Calculated properties

DFT-r2SCAN gives Ti₂Ta₃Rh (space group C2/m, monoclinic) a CIE 1976 lightness of 82, an a* of 0.00, a b* of 6 and a C*ab of 6.

DFT-r2SCAN predicts that Hf₃Pt₁₂Cu (space group P4/mmm, tetragonal) has a CIE 1976 lightness of 81, an a* of 1, a b* of 1 and a C*ab of 1.

DFT-r2SCAN predicts that TaCuAu (space group P-6m2) has a CIE 1976 lightness of 84, an a* of -1, a b* of 3 and a C*ab of 3.

DFT-r2SCAN gives Ca₆Mg₂₃ (space group Fm-3m, cubic) a CIE 1976 lightness of 92, an a* of -1, a b* of 1 and a C*ab of 1.

DFT-r2SCAN predicts that La₃Pt₄Ge₂ (space group C2/m, monoclinic) has a CIE 1976 lightness of 73, an a* of 10, a b* of 6 and a C*ab of 12.

DFT-r2SCAN gives Ag₅Zn₆Ga (space group Immm, orthorhombic) a CIE 1976 lightness of 89, an a* of -1, a b* of 1 and a C*ab of 1.

DFT-r2SCAN predicts that ScHf₃Mo₈ (space group R3m, rhombohedral) has a CIE 1976 lightness of 85, an a* of -3, a b* of 3 and a C*ab of 4.

r²SCAN+rVV10 gives Sr₂ZnBi₅ (space group I4mm, tetragonal) a CIE 1976 lightness of 86, an a* of 2, a b* of 5 and a C*ab of 6.

r²SCAN+rVV10 gives Sr₂LaInO (space group P4/mmm, tetragonal) a CIE 1976 lightness of 74, an a* of 1, a b* of 4 and a C*ab of 4.

DFT-r2SCAN predicts that Ni₃Au₂Sn₂ (space group R-3m, rhombohedral) has a CIE 1976 lightness of 75, an a* of 1, a b* of 3 and a C*ab of 4.

DFT-r2SCAN predicts that Ag (space group Im-3m) has a CIE 1976 lightness of 99, an a* of -1, a b* of 2 and a C*ab of 3.

r²SCAN+rVV10 predicts that InW₃Te₃ (space group P6₃/m, hexagonal) has a CIE 1976 lightness of 74, an a* of -1, a b* of 1 and a C*ab of 1.